First-principles data

TaVO5 (P-1) by CHGNet 0.3.0 (machine-learned potential) → enthalpy of mixing ΔH_mix from the C2/c end members Ta₂O₅ and V₂O₅ 10.71 meV/atom